Calculated properties

Q: What does PBE+D3 give for Li2GaAlGe2 (P-4m2) (remark: doubtful: it includes the strain energy of another functional's geometry)?
A: The configurational energy (R3m ordering taken as zero) is 0.318 meV/atom.

Task: estimate the PET-MAD-S 1.6 (machine-learned potential) result for cubic Ga2PSb (#216).
Answer: configurational energy (R3m ordering taken as zero) 0.710 meV/atom